Computed values

With r2SCAN+rVV10, we obtain for cubic La3Au3As4 (I-43d, #220) a computed min. direct gap of 0.91 eV.